DFT results

Task: estimate the PBEsol result for a substitutional Si impurity at the Al site in AgAl4 in No. 12 (site fraction 1/24).
Answer: electronic DOS in a window of about ±0.4 eV centered on the Fermi energy 0.367 states/eV per atom

Task: estimate the PBEsol+D3(BJ) result for Au2InGa2 in No. 194.
Answer: electronic DOS in a window of about ±0.4 eV centered on the Fermi energy 0.328 states/eV per atom

Task: estimate the HSE12s result for a substitutional Cd impurity at the Ti site in Ti4O5 in No. 87 (dopant: Cd, 6.25%).
Answer: electronic DOS in a window of about ±0.4 eV centered on the Fermi energy 0.187 states/eV per atom

Task: estimate the HSE06 result for a substitutional Co impurity at the Mn site in manganese aluminum in No. 221 (site fraction 1/16).
Answer: electronic DOS in a window of about ±0.4 eV centered on the Fermi energy 0.312 states/eV per atom, degree of spin polarisation around EF -47.89 %, net spin magnetic moment per cell 55.86 μB and maximum local spin moment 3.938 μB

Task: estimate the r2SCAN result for Sr2Pt3Sn in No. 166.
Answer: electronic DOS in a window of about ±0.4 eV centered on the Fermi energy 0.429 states/eV per atom

Q: What does PBEsol give for a substitutional Fe impurity at the Nb site in NbSi4C5 in No. 156 (site fraction 1/7)?
A: The electronic DOS in a window of about ±0.4 eV centered on the Fermi energy is 0.190 states/eV per atom, the degree of spin polarisation around EF is -22.26 %, the net spin magnetic moment per cell is 0.367 μB and the maximum local spin moment is 1.723 μB.

Q: What does r2SCAN give for a neutral Ag antisite on the Al site in Ag2AlTe3 in No. 9 (36 atoms per supercell)?
A: The electronic DOS in a window of about ±0.4 eV centered on the Fermi energy is 0.506 states/eV per atom.

Task: estimate the r2SCAN result for NbW3SSe7 in No. 6.
Answer: electronic DOS in a window of about ±0.4 eV centered on the Fermi energy 0.331 states/eV per atom

Q: What does PBEsol give for a substitutional Ti impurity at the Zr site in Zr2PdSb3 in No. 115 (dopant: Ti, 12.5%)?
A: The electronic DOS in a window of about ±0.4 eV centered on the Fermi energy is 0.566 states/eV per atom.

Q: What does rSCAN give for Ti4ZnAl11 in No. 99?
A: The electronic DOS in a window of about ±0.4 eV centered on the Fermi energy is 0.339 states/eV per atom.

Q: What does AM05 give for a substitutional Si impurity at the Ge site (site 3 of 3) in Y2Pt3AlGe4 in No. 115 (site fraction 1/16)?
A: The electronic DOS in a window of about ±0.4 eV centered on the Fermi energy is 0.288 states/eV per atom.

Q: What does MS-PBEl give for a neutral In vacancy (site 5 of 6) in In6GaTe4Se3 in Cm (42-atom cell)?
A: The electronic DOS in a window of about ±0.4 eV centered on the Fermi energy is 0.344 states/eV per atom.

Q: What does r2SCAN give for ZrTa3Pt2Ge4 in No. 8?
A: The electronic DOS in a window of about ±0.4 eV centered on the Fermi energy is 0.349 states/eV per atom, the arithmetic mean of the Voigt and Reuss shear moduli is 46.06 GPa, the Hill-averaged Young's modulus is 127.4 GPa, the Poisson's ratio (Voigt–Reuss–Hill average) is 0.383, the aggregate compressional wave velocity VP is 4.325 km/s and the isotropic aggregate VS is 1.885 km/s.

Q: What does r2SCAN give for Co3Ni in P-6m2?
A: The electronic DOS in a window of about ±0.4 eV centered on the Fermi energy is 0.776 states/eV per atom, the degree of spin polarisation around EF is -70.97 % and the maximum local spin moment is 1.858 μB.

Q: What does rMS-RPBEl give for a substitutional Rb impurity at the Ra site in RaAs3 in No. 12 (site fraction 1/8)?
A: The electronic DOS in a window of about ±0.4 eV centered on the Fermi energy is 0.125 states/eV per atom.

Q: What does PBEsol give for a substitutional Cu impurity at the Co site in Ru5Co in No. 164 (dopant: Cu, 12.5%)?
A: The electronic DOS in a window of about ±0.4 eV centered on the Fermi energy is 0.943 states/eV per atom, the degree of spin polarisation around EF is -6.25 %, the net spin magnetic moment per cell is 7.373 μB and the maximum local spin moment is 1.153 μB.

Q: What does HSE06 give for Mn2Zn5 in C2/c (remark: not the ground state)?
A: The electronic DOS in a window of about ±0.4 eV centered on the Fermi energy is 0.276 states/eV per atom, the degree of spin polarisation around EF is -28.26 % and the maximum local spin moment is 4.168 μB.

Task: estimate the PBEsol result for a neutral Au vacancy (site 2 of 3) in Au5Cu3 in Cmmm (32-atom cell).
Answer: electronic DOS in a window of about ±0.4 eV centered on the Fermi energy 0.290 states/eV per atom

Task: estimate the v2-sregTM result for La6As3TeSe2 in No. 2.
Answer: electronic DOS in a window of about ±0.4 eV centered on the Fermi energy 0.414 states/eV per atom

Q: What does PBEsol give for GaAl3N2As2 in No. 1?
A: The electronic DOS in a window of about ±0.4 eV centered on the Fermi energy is 0.066 states/eV per atom.

Q: What does HSE03 give for a substitutional Cr impurity at the Ga site in MAX-phase Mo2GaC (site fraction 1/8)?
A: The electronic DOS in a window of about ±0.4 eV centered on the Fermi energy is 0.469 states/eV per atom, the degree of spin polarisation around EF is 4.99 %, the net spin magnetic moment per cell is 3.872 μB and the maximum local spin moment is 3.861 μB.

Task: estimate the LDA result for a neutral As vacancy (site 1 of 2) in Y6As3TeS2 in No. 12 (36 atoms per supercell).
Answer: electronic DOS in a window of about ±0.4 eV centered on the Fermi energy 0.395 states/eV per atom

Task: estimate the HSE06+D3(BJ) result for a neutral Se vacancy (site 3 of 3) in Ta2W2S5Se3 in P3m1 (36-atom cell).
Answer: electronic DOS in a window of about ±0.4 eV centered on the Fermi energy 0.219 states/eV per atom

Task: estimate the PBEsol+SOC result for PtTe2 in P-3m1.
Answer: electronic DOS in a window of about ±0.4 eV centered on the Fermi energy 0.417 states/eV per atom

Q: What does MS-B86bl give for Ti12Zn2AlGa in Fm-3?
A: The electronic DOS in a window of about ±0.4 eV centered on the Fermi energy is 1.134 states/eV per atom.

Q: What does vdW-DF2 give for a neutral La antisite on the Ba site in BaCa2LaNi in No. 123 (30 atoms per supercell)?
A: The electronic DOS in a window of about ±0.4 eV centered on the Fermi energy is 1.120 states/eV per atom.

Task: estimate the r2SCAN result for Cu3NiAl4 in No. 123.
Answer: electronic DOS in a window of about ±0.4 eV centered on the Fermi energy 0.215 states/eV per atom

Q: What does optB88-vdW give for Ca3Pt8In in No. 8?
A: The electronic DOS in a window of about ±0.4 eV centered on the Fermi energy is 0.460 states/eV per atom.

Task: estimate the HSE06 result for a neutral Mo antisite on the Mn site in Mo2CrMn3 in No. 166 (24 atoms per supercell).
Answer: electronic DOS in a window of about ±0.4 eV centered on the Fermi energy 0.807 states/eV per atom

Q: What does r²SCAN+D3(BJ)-ATM+SOC give for a neutral As vacancy (site 2 of 3) in La8As5S3 in No. 166 (32 atoms per supercell)?
A: The electronic DOS in a window of about ±0.4 eV centered on the Fermi energy is 0.438 states/eV per atom.

Q: What does HSE06 give for a neutral Ag vacancy (site 4 of 4) in Ag4Al3 in R3m (28-atom cell)?
A: The electronic DOS in a window of about ±0.4 eV centered on the Fermi energy is 0.246 states/eV per atom.

Q: What does LDA give for UWB4 in Cmmm?
A: The electronic DOS in a window of about ±0.4 eV centered on the Fermi energy is 0.828 states/eV per atom and the maximum local spin moment is 0.000 μB.